Calculated properties

Formula; Space group; System; Functional; Remark; Result
pristine Ru(0001); -; "C atom (in C9H15Pt; bonded to H, 2 C and Pt, and to Ru of the surface; C-C 1.46 to 1.48 Å, C-Pt 2.41 Å, C-surface Ru 2.32 Å; one of 2 alike) of the adsorbed product of the step Pt(MeCp)Me3 → C9H15Pt* + H* (Pt(MeCp)Me3 dissociates at a C-H bond of the ring's methyl), θ = 0.99 nm⁻²"; RPBE ΔSCF on r2SCAN+rVV10 geometries; "not checked against measurements; the product may have lower forms"; core-level C 1s binding-energy shift (relative to C bonded to H, 2 C and Pt in gaseous Pt(MeCp)Me3, 1.43, 1.43 and 2.33 Å from its heavy neighbours, after adding the adsorbate-free surface's work function) -0.04 eV
SiO2 (amorphous, 4.1 surface OH per nm²); -; "C atom (bonded to 3 H and Al; one of 2 alike) of intact adsorbed AlMe2Cl, θ = 0.69 nm⁻²"; PBEsol ΔSCF on r2SCAN+rVV10 geometries; "not checked against measurements; one small patch, and a learned potential made the glass; the surface is metastable, as it has a lower form"; C 1s binding energy shift relative to C bonded to 3 H and Al in gas-phase AlMe2Cl -1.40 eV
hydroxyl-covered monoclinic HfO2(-111) with OH densities of 2.3 nm⁻² (terminal) and 2.3 nm⁻² (bridging); -; "C atom (bonded to 3 H and Si; one of 3 alike) of intact adsorbed SiHMe3, θ = 0.76 nm⁻²"; r2SCAN ΔSCF on r2SCAN+rVV10 geometries; not checked against measurements; "core-level C 1s binding-energy shift (relative to C bonded to 3 H and Si in gaseous SiHMe3) -0.33 eV; initial-state part of the C 1s shift (relative to C bonded to 3 H and Si in gaseous SiHMe3) 0.59 eV; final-state (screening) part of the C 1s shift (relative to C bonded to 3 H and Si in gaseous SiHMe3) -0.92 eV"
pristine Mo(110); -; "C atom (in C2H5Zn; bonded to 2 H, C and Zn) of the adsorbed product of the step ZnEt2 → ZnEt* + Et*, θ = 0.89 nm⁻²"; r2SCAN ΔSCF on r2SCAN+rVV10 geometries; "not checked against measurements; the product may have lower forms; a charge-transfer final state, so the main line may lie higher"; "core-level C 1s binding-energy shift (relative to C bonded to 2 H, C and Zn in gaseous ZnEt2, after adding the adsorbate-free surface's work function) -1.67 eV; final-state (screening) part of the C 1s shift (relative to C bonded to 2 H, C and Zn in gaseous ZnEt2, after adding the adsorbate-free surface's work function) -2.22 eV"
alpha-Al2O3; R-3c; C on Al's site next to N on O's site, charge -2, atom: C with 1 N at 1.22 Å, part of the defect; PBEsol ΔSCF on r2SCAN geometries; "such values missed their lab check; less sure, as charge may have moved towards the hole"; C 1s core-level binding energy shift relative to substitutional C on the Al site in charge state +1 -6.72 eV